According to r²SCAN, Pb2Nb2O3(SeO3)4 (space group C2/c) has an electrons per atom (filled shells, Se 4p) of 2.1, a band centre from the valence band top (filled shells, Se 4p) of -4.96 eV, an electrons per atom (filled shells, O 2p) of 4.8 and a band centre from the valence band top (filled shells, O 2p) of -2.82 eV.

At the r2SCAN+rVV10 level, HfSnF6 (space group P2/c) shows an electrons per atom (filled shells, Hf 5d) of 1.4, a band centre from the valence band top (filled shells, Hf 5d) of -5.26 eV, an electrons per atom (filled shells, Sn 5s) of 1.8, a band centre from the valence band top (filled shells, Sn 5s) of -2.68 eV, an electrons per atom (filled shells, Sn 5p) of 0.7 and a band centre from the valence band top (filled shells, Sn 5p) of -4.28 eV.

At the r²SCAN level, YPt5 (space group P6/mmm) shows an electrons per atom (filled shells, Y 4d) of 1.8, a band centre from the Fermi level (filled shells, Y 4d) of -3.30 eV, an electrons per atom (filled shells, Pt 5d) of 8.9 and a band centre from the Fermi level (filled shells, Pt 5d) of -3.49 eV.

According to r²SCAN, Ac2AgIn3 (space group Cm) has an electrons per atom (filled shells, Ac 6d) of 2.2, a band centre from the Fermi level (filled shells, Ac 6d) of -2.39 eV, an electrons per atom (filled shells, Ac 5f) of 0.3, a band centre from the Fermi level (filled shells, Ac 5f) of -2.46 eV, an electrons per atom (filled shells, Ag 4d) of 9.7 and a band centre from the Fermi level (filled shells, Ag 4d) of -5.03 eV.

At the r²SCAN level, Sc2GeAs (space group Cmcm) shows an electrons per atom (filled shells, As 4s) of 1.6, a band centre from the Fermi level (filled shells, As 4s) of -10.93 eV, an electrons per atom (filled shells, As 4p) of 4.1 and a band centre from the Fermi level (filled shells, As 4p) of -2.85 eV.

According to r²SCAN, La4MgAg5 (space group P4/mmm) has an electrons per atom (filled shells, La 5d) of 2.3, a band centre from the Fermi level (filled shells, La 5d) of -1.74 eV, an electrons per atom (filled shells, La 4f) of 0.1, a band centre from the Fermi level (filled shells, La 4f) of -1.53 eV, an electrons per atom (filled shells, Ag 4d) of 9.8 and a band centre from the Fermi level (filled shells, Ag 4d) of -5.10 eV.

At the r²SCAN level, Mg15Zn (space group P-6m2) shows an electrons per atom (filled shells, Zn 3d) of 10 and a band centre from the Fermi level (filled shells, Zn 3d) of -7.39 eV.

According to r²SCAN, La2MnIr3As4 (space group P-4m2) has an electrons per atom (filled shells, Ir 5d) of 8.0, a band centre from the Fermi level (filled shells, Ir 5d) of -3.07 eV, an electrons per atom (filled shells, As 4s) of 1.5, a band centre from the Fermi level (filled shells, As 4s) of -12.04 eV, an electrons per atom (filled shells, As 4p) of 3.5 and a band centre from the Fermi level (filled shells, As 4p) of -4.46 eV.

At the r²SCAN level, SrHfZrIr2 (space group I-4m2) shows an electrons per atom (filled shells, Hf 5d) of 3.0, a band centre from the Fermi level (filled shells, Hf 5d) of -2.48 eV, an electrons per atom (filled shells, Zr 4d) of 3.1, a band centre from the Fermi level (filled shells, Zr 4d) of -2.52 eV, an electrons per atom (filled shells, Ir 5d) of 8.1 and a band centre from the Fermi level (filled shells, Ir 5d) of -3.03 eV.

According to r2SCAN+rVV10, Cs3Pu2HfTe6 (space group C2/m) has an electrons per atom (filled shells, Cs 5p) of 6.0, a band centre from the Fermi level (filled shells, Cs 5p) of -10.22 eV, an electrons per atom (filled shells, Pu 6d) of 1.9, an electrons per atom (filled shells, Pu 5f) of 5.6, a band centre from the Fermi level (filled shells, Pu 5f) of -0.92 eV and an electrons per atom (filled shells, Hf 5d) of 2.7.

At the r²SCAN level, Pd9PtSn2 (space group P4/mmm) shows an electrons per atom (filled shells, Pd 4d) of 9.3, a band centre from the Fermi level (filled shells, Pd 4d) of -2.71 eV, an electrons per atom (filled shells, Pt 5d) of 9.0, a band centre from the Fermi level (filled shells, Pt 5d) of -2.63 eV, an electrons per atom (filled shells, Sn 5s) of 1.4 and a band centre from the Fermi level (filled shells, Sn 5s) of -7.99 eV.

According to r2SCAN+rVV10, C14H20N2O10 (space group P-1) has an electrons per atom (filled shells, N 2p) of 3.3 and a band centre from the valence band top (filled shells, N 2p) of -5.59 eV.

According to r2SCAN+rVV10, CsPrCdSe3 (space group Cmcm) has an electrons per atom (filled shells, Cs 5p) of 6.0, a band centre from the valence band top (filled shells, Cs 5p) of -7.76 eV, an electrons per atom (filled shells, Pr 5d) of 1.9, an electrons per atom (filled shells, Cd 4d) of 10, a band centre from the valence band top (filled shells, Cd 4d) of -7.99 eV and an electrons per atom (filled shells, Se 4p) of 4.9.

At the r²SCAN level, Rb2TiCl2F4 (space group C2/m) shows an electrons per atom (filled shells, Rb 4p) of 6.0, a band centre from the valence band top (filled shells, Rb 4p) of -7.84 eV, an electrons per atom (filled shells, Ti 3d) of 1.9, a band centre from the valence band top (filled shells, Ti 3d) of -3.16 eV, an electrons per atom (filled shells, Cl 3p) of 5.6 and a band centre from the valence band top (filled shells, Cl 3p) of -0.62 eV.

At the r²SCAN level, Mn4InGaC2 (space group P-6m2) shows an electrons per atom (filled shells, Mn 3d) of 5.6, a band centre from the Fermi level (filled shells, Mn 3d) of -3.00 eV, an electrons per atom (filled shells, In 5s) of 1.1, a band centre from the Fermi level (filled shells, In 5s) of -6.57 eV, an electrons per atom (filled shells, In 5p) of 2.4 and a band centre from the Fermi level (filled shells, In 5p) of -4.24 eV.

According to r²SCAN, Sr8TlIn2 (space group C2/m) has an electrons per atom (filled shells, In 5p) of 3.8 and a band centre from the Fermi level (filled shells, In 5p) of -0.96 eV.

At the r2SCAN+rVV10 level, C8H5ClN2O2 (space group P2_1/c) shows an electrons per atom (filled shells, N 2p) of 3.3, a band centre from the valence band top (filled shells, N 2p) of -5.30 eV, an electrons per atom (filled shells, Cl 3p) of 5.1 and a band centre from the valence band top (filled shells, Cl 3p) of -3.38 eV.

According to r2SCAN+rVV10, K2Cu2PaTe4 (space group C2/m) has an electrons per atom (filled shells, K 3p) of 6.0, a band centre from the valence band top (filled shells, K 3p) of -14.87 eV, an electrons per atom (filled shells, Cu 3d) of 9.8, a band centre from the valence band top (filled shells, Cu 3d) of -2.42 eV, an electrons per atom (filled shells, Pa 6d) of 2.6 and an electrons per atom (filled shells, Pa 5f) of 1.9.

At the r2SCAN+rVV10 level, Y6AsTe3Se2 (space group C2/m) shows an electrons per atom (filled shells, Y 4d) of 2.2, an electrons per atom (filled shells, As 4s) of 1.5, a band centre from the Fermi level (filled shells, As 4s) of -11.70 eV, an electrons per atom (filled shells, As 4p) of 3.9, a band centre from the Fermi level (filled shells, As 4p) of -3.63 eV and an electrons per atom (filled shells, Te 5s) of 1.6.

According to r²SCAN, Cu3SnP7 (space group P2_1/m) has an electrons per atom (filled shells, Cu 3d) of 9.7, a band centre from the valence band top (filled shells, Cu 3d) of -3.05 eV, an electrons per atom (filled shells, Sn 5s) of 1.5, a band centre from the valence band top (filled shells, Sn 5s) of -7.49 eV, an electrons per atom (filled shells, Sn 5p) of 2.5 and a band centre from the valence band top (filled shells, Sn 5p) of -3.82 eV.

According to r²SCAN, Y10In3As3 (space group P-62m) has an electrons per atom (filled shells, Y 4d) of 2.0, a band centre from the Fermi level (filled shells, Y 4d) of -1.70 eV, an electrons per atom (filled shells, In 5s) of 1.2, a band centre from the Fermi level (filled shells, In 5s) of -5.68 eV, an electrons per atom (filled shells, In 5p) of 2.6 and a band centre from the Fermi level (filled shells, In 5p) of -1.42 eV.

At the r²SCAN level, Ca8PtAu2 (space group C2/m) shows an electrons per atom (filled shells, Pt 5d) of 9.6, a band centre from the Fermi level (filled shells, Pt 5d) of -3.41 eV, an electrons per atom (filled shells, Au 5d) of 9.9 and a band centre from the Fermi level (filled shells, Au 5d) of -4.95 eV.

At the r2SCAN+rVV10 level, C10H18BaN2O18 (space group C2/m) shows an electrons per atom (filled shells, Ba 5p) of 6.0, a band centre from the valence band top (filled shells, Ba 5p) of -10.11 eV, an electrons per atom (filled shells, C 2p) of 2.1, a band centre from the valence band top (filled shells, C 2p) of -5.95 eV, an electrons per atom (filled shells, O 2p) of 4.7 and a band centre from the valence band top (filled shells, O 2p) of -3.51 eV.

According to r2SCAN+rVV10, La5As4S (space group Immm) has an electrons per atom (filled shells, La 5d) of 1.9, an electrons per atom (filled shells, La 4f) of 0.2, a band centre from the Fermi level (filled shells, La 4f) of -2.07 eV, an electrons per atom (filled shells, As 4s) of 1.5, a band centre from the Fermi level (filled shells, As 4s) of -10.25 eV and an electrons per atom (filled shells, As 4p) of 3.8.

At the r²SCAN level, Sc3PtZn3Si2 (space group P-62m) shows an electrons per atom (filled shells, Sc 3d) of 2.0, a band centre from the Fermi level (filled shells, Sc 3d) of -2.09 eV, an electrons per atom (filled shells, Pt 5d) of 9.2, a band centre from the Fermi level (filled shells, Pt 5d) of -3.48 eV, an electrons per atom (filled shells, Zn 3d) of 9.9 and a band centre from the Fermi level (filled shells, Zn 3d) of -7.37 eV.

At the r2SCAN+rVV10 level, RbLi2TaSe4 (space group Ama2) shows an electrons per atom (filled shells, Rb 4p) of 6.0, a band centre from the valence band top (filled shells, Rb 4p) of -10.59 eV, an electrons per atom (filled shells, Ta 5d) of 3.8, an electrons per atom (filled shells, Se 4p) of 4.8 and a band centre from the valence band top (filled shells, Se 4p) of -1.80 eV.

According to r2SCAN+rVV10, Cu2CdGeTe2Se2 (space group C2) has an electrons per atom (filled shells, Cu 3d) of 9.8, a band centre from the valence band top (filled shells, Cu 3d) of -2.25 eV, an electrons per atom (filled shells, Cd 4d) of 10, a band centre from the valence band top (filled shells, Cd 4d) of -9.11 eV, an electrons per atom (filled shells, Ge 4s) of 1.4 and a band centre from the valence band top (filled shells, Ge 4s) of -9.85 eV.

At the r²SCAN level, Ru2HfGa (space group P4/mmm) shows an electrons per atom (filled shells, Ga 4p) of 2.1 and a band centre from the Fermi level (filled shells, Ga 4p) of -3.46 eV.

At the r2SCAN+rVV10 level, C9H10N3O9Sm (space group P-1) shows an electrons per atom (filled shells, Sm 5d) of 1.2, a band centre from the valence band top (filled shells, Sm 5d) of -4.16 eV, an electrons per atom (filled shells, C 2p) of 2.5, a band centre from the valence band top (filled shells, C 2p) of -5.01 eV, an electrons per atom (filled shells, O 2p) of 4.8 and a band centre from the valence band top (filled shells, O 2p) of -3.49 eV.

According to r2SCAN+rVV10, C10H8AgN2O10V4 (space group P-1) has an electrons per atom (filled shells, O 2p) of 4.7, a band centre from the Fermi level (filled shells, O 2p) of -4.54 eV, an electrons per atom (filled shells, N 2p) of 3.4, a band centre from the Fermi level (filled shells, N 2p) of -5.72 eV, an electrons per atom (filled shells, H 1s) of 0.7 and a band centre from the Fermi level (filled shells, H 1s) of -6.98 eV.

At the r²SCAN level, Pd8SnBi2 (space group Immm) shows an electrons per atom (filled shells, Pd 4d) of 9.4, a band centre from the Fermi level (filled shells, Pd 4d) of -2.89 eV, an electrons per atom (filled shells, Sn 5s) of 1.3, a band centre from the Fermi level (filled shells, Sn 5s) of -8.28 eV, an electrons per atom (filled shells, Sn 5p) of 2.5 and a band centre from the Fermi level (filled shells, Sn 5p) of -4.23 eV.

According to r²SCAN, TiIrGe (space group Ima2) has an electrons per atom (filled shells, Ge 4p) of 3.1 and a band centre from the Fermi level (filled shells, Ge 4p) of -4.47 eV.